| formula | space group | theory | calculated lowest direct bandgap [eV] |
|---|---|---|---|
| K₅GeO₃(NH)(NH₂) | P1̄ | r2SCAN | 2.75 |
| RbGdRuH₆ | F4̄3m | HSE06 | 3.46 |